monoclinic hafnium oxide, W_{Hf}–Al_{Hf}, charge -2, spin 3/2, about C1 symmetry, nucleus: O with 3 Hf at 2.07 to 2.12 Å, 2.8 Å from the atom with the most spin
functional: r²SCAN on HSE06 geometries
remark: in a test radical the isotropic part was over 25% off the all-electron value
isotropic hyperfine interaction with the oxygen-17 nucleus: -12.4 MHz
¹⁷O anisotropic HFCC A_aniso (A∥ = A_iso + 2A_aniso): -1.67 MHz

HZO (Pc), Ta_{Hf}–Sc_{Hf}, polar orthorhombic phase, Hf and Zr in alternate (001) planes, charge +1, spin 1/2, about C1 symmetry, nucleus: O with 2 Hf at 2.04 to 2.22 Å and 1 Zr at 2.15 Å, 2.56 Å from the atom with the most spin
functional: HSE06
isotropic hyperfine interaction with the oxygen-17 nucleus: -16.7 MHz
¹⁷O anisotropic HFCC A_aniso (A∥ = A_iso + 2A_aniso): -16.8 MHz
oxygen-17 quadrupole coupling constant (QCC): 2.10 MHz
asymmetry of the EFG tensor: 0.84
N↑ − N↓ in the atom's Voronoi cell: 0.097 electrons
Ns↑ − Ns↓ in the atom's PAW sphere: 0.003 electrons

anatase titanium dioxide (I4_1/amd), Ni_{Ti}, charge +2, spin 1, about C2 symmetry, nucleus: O with 1 Ni at 1.84 Å and 2 Ti at 2.16 to 2.37 Å, with the most spin, mean of 2 alike
functional: PBEsol on HSE06 geometries
remark: a lower, rearranged state exists
isotropic hyperfine interaction with the oxygen-17 nucleus: -14.2 MHz
¹⁷O anisotropic HFCC A_aniso (A∥ = A_iso + 2A_aniso): -49.7 MHz
oxygen-17 quadrupole coupling constant (QCC): -7.39 MHz
N↑ − N↓ in the atom's Voronoi cell: 0.697 electrons

monoclinic zirconia, Ga_{Zr}–C_{O}, charge +2, spin 1/2, on the O site with 3 Zr at a mean 2.09 Å, about C1 symmetry, nucleus: O with 1 Ga at 1.93 Å and 3 Zr at 2.14 to 2.29 Å, 3.07 Å from the atom with the most spin
functional: DD-PBE0 on HSE06 geometries
isotropic hyperfine interaction with the oxygen-17 nucleus: -11.1 MHz
¹⁷O anisotropic HFCC A_aniso (A∥ = A_iso + 2A_aniso): -2.38 MHz
oxygen-17 quadrupole coupling constant (QCC): -2.65 MHz
N↑ − N↓ in the atom's Voronoi cell: 0.015 electrons